We ran r²SCAN on Na₃Mn₂TiSe₆ (C2/m) and found that its calculated VBM-to-CBM gap of the insulating spin channel is 1.19 eV.